Within optB88-vdW//rev-vdW-DF2, the elementary step CH2CO* + * → CHCO* + H* on Ru(10-11) (remark: not checked against measurements) is found to have a reaction energy (each species adsorbed separately) of -0.07 eV.